compound & space group & system & method & remark & net magnetic moment [μB per atom] & experimental value \\
\hline
Ni$_{3}$Zn & No. 221 & same cell size and shape as Ni$_{3}$Al & r2SCAN+rVV10 & - & 0.36 & - \\
CoGaNi$_{2}$ & No. 123 & -3% strain applied along the [001] axis & DFT-r2SCAN & - & 0.54 & - \\
hexagonal Mn3Ge & P63/mmc & +2.4% biaxial strain in the (0001) plane & LDA+SOC & - & 2.17 & unstrained Mn3Ge (D0_22, I4/mmm): saturation moment per atom = 0.23 μB (298 K, composition Mn3.4Ge) \\
Fe$_{2}$InPb & No. 44 & - & SOGGA11 & - & 1.00 & - \\
Bi2CuO4 & P4/ncc & - & DFT-PBEsol & not the ground state & 0.14 & - \\
Mn$_{6}$SSe$_{2}$Te$_{3}$ & No. 6 & - & r2SCAN+rVV10 & not the ground state & 2.50 & - \\
CoGa$_{2}$Nb & No. 123 & -2% strain applied along the [100] axis & r2SCAN+rVV10 & - & 0.15 & - \\
GaMnSn & No. 107 & (001) biaxial strain, ε = +1% & DFT-HSE06 & - & 0.00 & - \\
AlCsCuF$_{6}$ & No. 5 & same cell size and shape as CsAgAlF$_{6}$ & v2-sregTM & - & 0.11 & - \\
C$_{2}$N$_{3}$Ru$_{2}$W$_{3}$ & No. 187 & - & r2SCAN+SOC & - & 0.19 & - \\
AuMnRhTa & No. 119 & - & DFT (LDA) & - & 0.00 & - \\
Ba2CoO3 & Immm & - & PBEsol+SOC & - & 0.26 & - \\
Ni3AgN & Pm-3m & +1.5% biaxial strain in the (001) plane & TM & - & 0.17 & - \\
Co$_{3}$MnNi$_{3}$Pt$_{3}$W$_{2}$ & No. 2 & - & DFT-r2SCAN & - & 0.74 & - \\
CaF$_{6}$Mn & No. 166 & same cell size and shape as SrMnF$_{6}$ & PBEsol+SOC & - & 0.37 & - \\
Ge$_{3}$Ni$_{2}$O$_{8}$ & No. 12 & - & revPBE0 & - & 0.31 & - \\
MnTe$_{4}$Zn$_{3}$ & No. 111 & +1.6% biaxial strain parallel to (110), zero out-of-plane strain & revM11 & - & 0.00 & - \\
Cl$_{6}$MoNa & No. 148 & +2% strain applied along the [0001] axis & SCAN & - & 0.12 & - \\
CuFePdPt & No. 22 & - & DFT-r2SCAN & - & 1.00 & - \\
Ca$_{2}$InMoN & No. 123 & - & DFT-HSE06 & - & 0.43 & - \\
ZrMo3S6Te2 & P3m1 & - & r2SCAN+D3(BJ) & - & 0.00 & - \\
CoV & No. 221 & - & DFT-r2SCAN & - & 0.99 & - \\
AuMn$_{3}$N & No. 115 & - & PBEsol+SOC & - & 0.00 & - \\
Cu2MnZrTe4 & Fmm2 & - & PBEsol+U & - & 0.00 & - \\